Calculated properties

formula  symmetry  system  theory  remark  result
the gas-phase ion-pair formation e⁻ + Hf(OMe)4(OMe2) → Hf(OMe)3(OMe2)⁺ + OCH3⁻ + e⁻  -  -  r²SCAN-D4//ωB97X-D3(BJ)  not checked against measurements  0 K thermochemical threshold energy 7.63 eV
gaseous SF2Cl  -  name: chlorodifluorosulfur  binary-encounter-Bethe (BEB) theory on G0W0 levels//ωB97X-D3(BJ)  this method missed its lab check  peak total electron-impact ionisation cross-section 8.76 Å²
bare W(110)  -  C atom (bonded to H, 2 C and Mo; C-C 1.45 to 1.48 Å, C-Mo 2.27 Å) of intact adsorbed Mo(C6H6)2, coverage 0.88 per nm²  r²SCAN ΔSCF on r²SCAN+rVV10 geometries  not checked against measurements; partly dissociated, with a bond stretched by over 18%  core-level C 1s binding-energy shift (relative to C bonded to H, 2 C and Mo in gaseous Mo(C6H6)2, after adding the adsorbate-free surface's work function) -1.37 eV; initial-state part of the C 1s shift (relative to C bonded to H, 2 C and Mo in gaseous Mo(C6H6)2, after adding the adsorbate-free surface's work function) 1.08 eV; final-state (screening) part of the C 1s shift (relative to C bonded to H, 2 C and Mo in gaseous Mo(C6H6)2, after adding the adsorbate-free surface's work function) -2.45 eV
Mg-doped m-Hf<sub>0.5</sub>Zr<sub>0.5</sub>O<sub>2</sub> (P21/c), 6.25 cat% Mg, with 3.12% compensating O vacancies  -  in-plane lattice fixed to the polar phase's (001) plane at -2% biaxial strain, most stable orientation of this phase, one Hf<sub>15</sub>Zr<sub>15</sub>Mg<sub>2</sub>O<sub>62</sub> special quasirandom structure  r²SCAN+rVV10  not checked against measurements  energy relative to the polar orthorhombic Pca2_1 film -29.1 meV per formula unit
ZnTe  F-43m  interstitial H, net spin 0 μB at charge +1 and 1 μB at charge 0  DD-r²SCAN  one charge is never the lowest (negative U); from an extrapolated curve; such barriers missed their lab check, and real ones can be far lower  classical e⁻ capture barrier (CCD curve crossing, q<sub>initial</sub> = +1) 0.01 eV
N-doped Pca2₁ ZrO<sub>2</sub> with N substituting on 3.12% of the anion sublattice and compensating O vacancies on 1.56% of O sites  -  (001) film at 0% biaxial strain (Zr<sub>32</sub>O<sub>61</sub>N<sub>2</sub> cell), homogeneous reversal with exchange of polar and spacer layer roles  r2SCAN meta-GGA  the same calculation in r2SCAN+rVV10 missed its lab check; real films switch at far lower fields  E<sub>c</sub>,int from the path's maximum slope, forward direction 8.6 MV/cm; intrinsic coercive field for backward switching, from the steepest slope of the energy path 4.6 MV/cm
breaking of the Si-Ge bond in a cluster model of SiGe, SiH<sub>2</sub>(GeH<sub>3</sub>)-GeH<sub>3</sub>, on reaction with HF in the aqueous phase  -  1 additional explicit water molecule(s), etchant 1 mol/L, associative pathway  DLPNO-CCSD(T)/CBS//B3LYP-D4 plus ωB97M-V/SMD solvation  this method missed its lab check; no saddle was found, so a constrained structure stands in for it; in ωB97M-V/SMD it lies below a neighboring minimum, so is no barrier from that side  relative Gibbs energy of TS1 (Si-F bond forming and H transfer, 25 °C, separated reactants taken as zero) 138.8 kJ/mol
Sr-doped antipolar orthorhombic Pbca ZrO<sub>2</sub> with 6.25% Sr on the cation sites and 3.12% charge-compensating O vacancies on the O sites  -  in-plane lattice fixed to the polar phase's (001) plane at -2% biaxial strain, most stable orientation of this phase, one Zr<sub>30</sub>Sr<sub>2</sub>O<sub>62</sub> special quasirandom structure  GGA-PBEsol  not checked against measurements  shortest edge length of the pseudo-cubic unit cell 4.955 angstrom; length of the middle pseudocubic axis 5.173 angstrom; longest pseudocubic lattice parameter 5.276 angstrom
amorphous In-Ga-Zn-O (In:Ga:Zn = 2:3:1)  -  O atom (bonded to 2 Ga and 1 Zn at 1.83 to 1.96 Å), quenched sample no. 3, free of defects  r²SCAN with semicore states  such values missed their lab check; a learned potential made the glass  ¹⁷O quadrupolar coupling constant C_Q 5.00 MHz
Al<sub>2</sub>SbAs  No. 115  iridium substitutional on aluminum, ordered structure, atoms exchanged with the bulk elements  r²SCAN+rVV10 with HSE06 band edges  not checked against measurements  defect formation enthalpy with the Fermi energy at midgap 2.35 eV; lowest-formation-energy charge state at midgap 0.00 e
monoclinic HfO<sub>2</sub>  -  tungsten interstitial defect, net magnetization 0 μB (q = 0), 1 μB (q = -1)  DD-r²SCAN  the spin is unsure; a lower electronic state was found; from an extrapolated curve; such barriers missed their lab check, and real ones can be far lower  classical e⁻ capture barrier (CCD curve crossing, q<sub>initial</sub> = 0) 0.08 eV; Marcus barrier for conduction-band electron capture by the 0 charge state 0.02 eV
Si0.5Ge0.5(100), with OH on each dimer's Si and H on its Ge, on alternate sides of the row  -  surface Ge atom (bonded to H and 2 Ge, and to C of the adsorbate; 1.4 Å below the adsorbate-free surface's top heavy atom) beside reacted CO (inserted into a surface Ge-Si bond), coverage 0.82 per nm²  HSE06 ΔSCF on r²SCAN+rVV10 geometries  one random arrangement of the alloy; a 3p hole stands in for the 3d one; other products may be lower  Ge 3d5/2 binding energy (referenced to the vacuum level of the adsorbate-free surface, calibrated to one measured line) 33.74 eV; Ge 3d5/2 BE shift from the substrate signal 0.32 eV
an O vacancy in a stack of monoclinic HfO2(001) between Ti3AlC(001) electrodes  -  4.1 Å from the electrode's outer plane at interface 1, in the monoclinic HfO2, at a site bonded to 4 Hf, 7.5×10¹³ per cm²  HSE06 hybrid DFT  one site in one model; includes a false magnetism of the electrode; not checked against measurements  formation energy with E<sub>F</sub> at the electrode Fermi level, relative to O<sub>2</sub> molecules 6.01 eV; energy change on transferring O from this site to an interstitial site within the gate metal (negative if favorable) 2.02 eV; ΔE<sub>scav</sub> for O from this site into a C vacancy already present in the electrode (< 0 favourable) 0.74 eV; energy to move O from this site to the nearer interface (negative if favorable) 0.65 eV
*HCHO → *CH<sub>2</sub> + *O on CO*-precovered Rh(111), 9.9 CO* nm⁻²  -  in-plane cell area 1.01 nm²  r²SCAN+rVV10//rev-vdW-DF2  not checked against measurements; the slab's lower magnetic state isn't used  Δ<sub>r</sub>E for separately adsorbed species 0.22 eV
gaseous As(OiPr)2  -  name: diisopropoxoarsenic  ωB97M-V//ωB97X-D3(BJ)  not checked against measurements  adiabatic ionisation potential (AIP) 6.57 eV
bare Mo(110)  -  band of the C-H stretch of CH2 bonded to two Mo and N (the lower in wavenumber of 2 such; one mode per cell) at the reacting site after the step NMe2* → MeN=CH2* + H* (earlier: NMe2 is adsorbed alone), 1.1 nm² cell  r²SCAN+rVV10  the product may have lower forms  mean length of the bonds involved in the stretch 1.154 angstrom; bond-parallel Cartesian force constant k<sub>∥</sub> between the two bonded atoms 16.9 eV/Å²
aqueous cleavage of the Si-Ge bond of Si(OH)-Ge at a corner of a ten-atom cage cut from silicon and capped with H, as on a (111) face, with Si elsewhere (a cluster model of SiGe) by HF  -  microsolvated by 3 extra waters, 1 mol/L etchant, associative route  LC-ωPBE-D3(BJ)/SMD//B3LYP-D4  this method missed its lab check; rough, as its top isn't a saddle; ωB97M-V's barriers for Ge and SiGe are far above those from measured etch rates  Gibbs free energy barrier at 25 °C (largest rise from the reactants or any preceding minimum) 88.6 kJ/mol; log₁₀(k<sub>TST</sub>/s⁻¹) per bond (25 °C, [etchant] = 1 M) -2.7
sapphire (Al<sub>2</sub>O<sub>3</sub>)  -  defect pair of a magnesium substitutional on aluminum and an yttrium substitutional on aluminum, charge 0, spin 1/2, about C1 symmetry, nucleus: Al with 6 O at 1.85 to 1.98 Å, 1.87 Å from the atom with the most spin  r²SCAN on HSE06 geometries  -  aluminum-27 nuclear quadrupole coupling eQV_zz/h -2.04 MHz; atomic spin population (Voronoi partitioning) -0.005 electrons
Zr diffusion along the coincidence interface of Cu(111) with Ta-terminated WC-type TaN(0001)  -  matched at 4:3 surface cells, rotated by 30°, TaN strained by -0.6% and -0.6%  RPBE  the same calculation in r2SCAN missed its lab check; an idealized interface  E<sub>seg</sub> relative to the most stable bulk Cu site (negative = bound) -0.38 eV
amorphous In-Ga-Zn-O (In:Ga:Zn = 5:1:3)  -  O atom (bonded to 2 In and 1 Ga; 3.44 Å from the defect) at an O vacancy (charge 0; the missing O was bonded to 2 In, 1 Ga and 1 Zn; nearest metals In at 1.7 Å, In at 1.9 Å, Zn at 2.6 Å, Ga at 3.2 Å and Ga at 3.3 Å)  r2SCAN meta-GGA  such values missed their lab check; a learned potential made the glass  ¹⁷O quadrupolar coupling constant C_Q 4.78 MHz; asymmetry parameter η of the electric field gradient tensor 0.42
monoclinic ZrO<sub>2</sub>  -  defect pair of a niobium substitutional on zirconium and a fluorine interstitial defect, charge +1, spin 1/2, about C1 symmetry, nucleus: Zr with 7 O at 2.07 to 2.26 Å, 2.2 Å from the atom with the most spin  HSE06 hybrid DFT  a lower, rearranged state exists; the isotropic part is numerically unsure by about 3 MHz; the isotropic part lacks core polarization  ⁹¹Zr principal hyperfine coupling constant of smallest magnitude 8.16 MHz; zirconium-91 principal hyperfine coupling (intermediate in magnitude) 9.10 MHz; largest-magnitude principal value of the ⁹¹Zr hyperfine tensor 10.3 MHz
thermal MoSi<sub>2</sub> ALD on Si-terminated hexagonal MoSi<sub>2</sub>(10-11) using a MoCl<sub>4</sub>/Si<sub>2</sub>H<sub>6</sub> pulse sequence  -  doses: 10 Pa for 2 s then 100 Pa for 10 s, with 5 s purges  a mean-field microkinetic model on r²SCAN+rVV10//rev-vdW-DF2 (worse than guessing on published processes)  this model missed its lab check; some by-products' volatility is assumed; saturation is unsure, as dense layers rebuild the surface; a dose's limit may be the assumed depth at some temperatures  lower limit of the ALD temperature window (scanned from 50 to 400 °C) 175 °C; upper edge of the ALD window within the scanned range of 50 to 400 °C 400 °C
HfF<sub>4</sub>(100) surface  -  ligand transfer F* + Zn(CH3)2 → CH3* + ZnF(CH3), which hands CH3 to a top Hf atom (originally bonded to 6 F), surface area of 1.52 nm² per cell  r²SCAN+rVV10  this method missed its lab check on barriers; the saddle covers only part of the step; the saddle may be that of another motion  E<sub>a</sub> from the adsorbed state 0.17 eV; energy of the transition state relative to the isolated reactants -0.70 eV; reverse barrier from the adsorbed products 0.15 eV; effective barrier including desorption, defined as the largest rise from any state to a later state 2.04 eV
Ta at the fcc Cu Σ7(111) twist grain boundary  -  areal solute density 1/1.16 nm⁻²  GGA-PBEsol  the same calculation in r2SCAN missed its lab check  minimum segregation energy over all sites, relative to a substitutional site in bulk Cu (negative if bound) -0.32 eV
cubic In<sub>2</sub>O<sub>3</sub>  -  defect pair of a nitrogen substitutional on oxygen and the indium vacancy, at the In site with 6 O neighbors (average distance 2.19 Å), spin moment 1 μB in the +3 charge state and 0 μB in the +2 charge state  HISS  it has rearranged away from the named sites; one charge is never the lowest (negative U); the same atoms are lower as another defect; such values missed their lab check  photon energy of vertical emission on electron capture at charge +3, if radiative 1.50 eV
m-phase HfO<sub>2</sub>(001) on an amorphous SiO<sub>2</sub> layer  -  O atom (bonded to 4 Hf at 2.08 to 2.20 Å; 2.7 Å from the defect's centre; 5.2 Å into the monoclinic HfO2 from the interface) at an O vacancy (charge -2; 5.9 Å into the monoclinic HfO2 from the interface) in a stack  r²SCAN ΔSCF on HSE06 geometries  atoms' shifts narrowly missed their lab check; one small model of the interface  ΔE<sub>B</sub>(O 1s) relative to the average inside defect-free monoclinic HfO<sub>2</sub> -0.27 eV
the aqueous cleavage of the Si-O bond of Si(NH2)(OH)2-OSiH3 (a cluster model of silicon oxynitride) by water (helped by NH3)  -  3 further explicit waters, etchant at 1 mol/L, associative path  ωB97M-V/SMD//B3LYP-D4  this method missed its lab check; the change with temperature is unreliable; probably overstates the barrier, as another protonated group would leave first  effective activation Gibbs energy at 80 °C (maximum rise above the lowest preceding minimum, reactants and off-path minima included) 70.3 kJ/mol; log₁₀(k<sub>TST</sub>/s⁻¹) per bond (80 °C, [etchant] = 1 M) 2.5
a-HfO<sub>2</sub> on a-Al<sub>2</sub>O<sub>3</sub>  -  O atom (bonded to 3 Al at 1.84 to 1.92 Å and 1 Hf at 2.53 Å; 1.3 Å into the amorphous Al2O3 from the interface) in a stack  PBEsol ΔSCF on HSE06 geometries  atoms' shifts narrowly missed their lab check; one small model of the interface  ΔE<sub>B</sub>(O 1s) referenced to the average line position inside the a-Al<sub>2</sub>O<sub>3</sub> layer 0.05 eV; O 1s binding-energy shift in the initial-state approximation, referenced to the mean line inside the amorphous Al<sub>2</sub>O<sub>3</sub> layer 0.24 eV; final-state screening component of the O 1s XPS shift from the mean line in the bulk-like region of the amorphous Al<sub>2</sub>O<sub>3</sub> -0.19 eV
a single Ag adatom on Ir(110)  -  -  GGA-PBEsol  the same calculation in r2SCAN+rVV10 missed its lab check on barriers  lowest hopping diffusion barrier 0.521 eV; ΔE<sub>hop</sub>, second easiest direction 1.007 eV; E<sub>a</sub> (exchange mechanism, adatom with surface atom) 1.460 eV
SiO<sub>2</sub>(101) (α-cristobalite, 4.9 single silanols/nm²)  -  reaction O-Si(SiCl3)Cl(OH)* + H2O → O-Si(SiCl3)(OH)2* + HCl (co-reactant's ligand exchange; following O-H* + Si2Cl6 → O-Si(SiCl3)Cl2* + HCl and then O-Si(SiCl3)Cl2* + H2O → O-Si(SiCl3)Cl(OH)* + HCl; the grafted Si is bonded to one O of the surface; SiCl3 = trichlorosilyl), in-plane supercell area of 1.63 nm²  HSE06-D3(BJ)//r²SCAN+rVV10  -  theoretical pre-reaction bandgap of the thin slab with surface states included 6.85 eV; E<sub>HOMO</sub> − E<sub>vac</sub> of the slab before the reaction step -8.30 eV; lowest unoccupied orbital energy of the unreacted slab on the vacuum scale -1.45 eV; theoretical HOMO–LUMO gap of the thin slab at the TS (including surface states) 5.60 eV; theoretical post-reaction bandgap of the thin slab with surface states included and any volatile product desorbed 6.69 eV; vacuum-referenced highest occupied level of the reacted slab once any volatile product has desorbed -8.37 eV
unfunctionalized (0001) face of hexagonal La<sub>2</sub>O<sub>3</sub>  -  C atom (bonded to 3 H and Si; one of 3 alike) of intact adsorbed SiMe3Cl, surface coverage 0.83 nm⁻²  r²SCAN+rVV10  at best metastable, as a reacted form is lower  shortest C-H bond distance 1.09 angstrom; d<sub>max</sub>(C–H) 1.10 angstrom; length of the C–Si bond 1.87 angstrom; height above the topmost non-hydrogen atom of the adsorbate-free surface 2.7 angstrom
Ag  No. 225  In solute atom at an Ag lattice site, coherent TB on (111),  PBEsol on rescaled r²SCAN geometries (VASP)  not checked against measurements  segregation energy at the site closest to the fault plane (negative = bound) -0.027 eV